DFT results

| Compound | Case | Functional | Remark | Harmonic vibrational wavenumber ν̃ [cm⁻¹] | Band position with Morse anharmonic correction [cm⁻¹] | ν̃_harm with H replaced by ²H [cm⁻¹] |
|---|---|---|---|---|---|---|
| clean Si(111)-2×2 with adatoms | band of the antisymmetric Si-H stretch of SiH2 bonded to C and Si (one mode per cell) at the reacting site after the step SiH3CH3(g) → SiH2CH3* + H* (at an adatom and the nearest rest atom (bare Si and bare Si)), cell area 1.5 nm² | r2SCAN+rVV10 | the product may have lower forms | 2179 | 2100 | 1574 |
| amorphous SiO$_{2}$ surface model (OH coverage = 4.1 nm⁻²) | band of the antisymmetric C-H stretch of CH3 bonded to N (the highest in wavenumber of 3 such; one mode per cell) at the reacting site after the step O-H* + O-Hf(C5H5)(NMe2)2* → (O)2Hf(C5H5)(NMe2)* + HNMe2 (earlier: HfCp(NMe2)3 binds at O-H and loses NMe2 as HNMe2), cell area 1.5 nm² | r2SCAN+rVV10 | such values missed their lab check in r2SCAN+rVV10; one small patch, and a learned potential made the glass; the product may have lower forms | 3107 | 2980 | 2299 |